Within PBE+U, KGd3F10 in Fm-3m, cubic is found to have a theoretical gap between occupied and unoccupied bands at the sampled k-points (may overestimate the band gap, reported as 0 below 0.1 eV) of 6.69 eV.
PtRhCo2 in R-3m, rhombohedral was studied in MACE-MPA-0 (machine-learned potential), where its C44 equals 99.92 GPa, its νH equals 0.288, its polycrystalline longitudinal sound velocity equals 5.405 km s⁻¹, its polycrystalline shear wave velocity equals 2.947 km s⁻¹ and its Debye temperature ΘD from the average sound velocity equals 412.4 K.
Within rev-vdW-DF2, Sc2Bi2Se3 in R-3m, rhombohedral is found to have a volume of 28.2 Å^3/atom.
ordered Hf0.5Ti0.5N in P-6m2, hexagonal was studied in PET-MAD-S 1.6 (machine-learned potential), where its Voigt–Reuss–Hill shear modulus equals 189.2 GPa, its E_Hill equals 447.1 GPa, its C11 equals 511.4 GPa, its C12 equals 103.6 GPa, its C13 equals 75.98 GPa and its C33 equals 574.4 GPa.
Within PET-OMat-S (machine-learned potential), ordered Ta0.25Nb0.75 in Fm-3m, cubic is found to have an E_form of 0.00 eV/atom.
Within PBE+D3, CuPt-ordered InGaSb2 in R3m (+2.4% biaxial strain in the (0001) plane) is found to have a strain energy Es of 10.54 meV atom⁻¹ and a mean in-plane stress σ∥ (positive = tensile) of 2.035 GPa.
A sheet of SnI2 (on the lattice of PbI2) was studied in SCAN, where its ionization potential equals 6.12 eV.
ordered Ba0.5Ca0.5TiO3 in Imm2, orthorhombic was studied in CHGNet 0.3.0 (machine-learned potential), where its volume equals 13.0 Å^3/atom.
Within PBEsol, ordered Hg0.5Zn0.5Se0.5Te0.5 in R3m, rhombohedral (-3% biaxial strain in the (10-10) plane) is found to have a strain energy Es of 11.97 meV atom⁻¹ and a mean in-plane stress σ∥ (positive = tensile) of -2.202 GPa.
Within HSE06, GaLuO3 in P63/mmc, hexagonal is found to have a theoretical E_gap of 2.70 eV.
In experiments on AgGaTe2 (I-42d), the band gap is 1.32 eV (chalcopyrite, direct). Within revPBE+D3(BJ), chalcopyrite AgGaTe2 is found to have a theoretical min. direct gap of 0.403 eV.
Within optB86b-vdW, L12 ScGa3 in Pm-3m, cubic (remark: doubtful) is found to have a density of states within about 0.2 eV of the Fermi energy of 0.459 states/eV per atom and an average electron speed at the Fermi level of 5.966 10⁵ m/s.